Computed values

| compound | space group | system | functional | result |
|---|---|---|---|---|
| MgGe26Te27 | Fm-3m | - | HSEsol | theoretical density 6.42 g cm⁻³; E_hull (compound itself excluded from the hull) 32 meV atom⁻¹ |
| Ca2Pd4As3 | I-4m2, tetragonal | - | DFT (r2SCAN) | volume per atom 20 Å³/atom |
| CoZn4 | P213, cubic | - | r2SCAN+rVV10 | theoretical density 8.25 g cm⁻³; E_hull (compound itself excluded from the hull) 71 meV atom⁻¹; cohesive energy per atom 2.34 eV/atom; DOS(E_F) 0.46 per eV per atom |
| Zr4Ti3 | P63/m, hexagonal | (10-11) surface plane | DFT (r2SCAN) | work function Φ 3.3 eV |
| CsAlSe2 | C2/c | (110) surface | r2SCAN+rVV10 | surface formation energy 0.2 J/m² |
| In17Mo3SbO36 | P1 | - | hybrid DFT (HSE06) | calculated band gap including spin-orbit coupling 2.00 eV; theoretical density 6.90 g cm⁻³; E_hull (compound itself excluded from the hull) 47 meV atom⁻¹ |
| AuSeO3 | P-1, triclinic | - | hybrid DFT (HSE06) | calculated band-gap energy 2.4 eV |
| Ta5Ga2Sn | Fmmm | (111) surface | the study of adsorption in HSE06 (starting from r2SCAN's structures) | OH adsorption energy (HSE06) -1.871 eV |